Within PBEsol, ZrCu$_2$STe$_2$ (C2/m, #12) is found to have a lowest optical phonon at the zone centre (negative if imaginary) of 39.08 cm⁻¹.
EuAg2Si2 (Fmmm) was studied in PBEsol+SOC, where its net magnetic moment equals 1.34 μB per atom.
Ga$_2$Pd$_2$YBa (11$\bar{2}$0) (P$\bar{3}$m1, #164) (4.5 Å thick) was studied in r2SCAN+SOC, where its work function equals 3.33 eV.
Within r²SCAN, the (111) surface of Ca6Mg2N (Fm-3m) (17.7 Å film) is found to have a work function of 3.33 eV.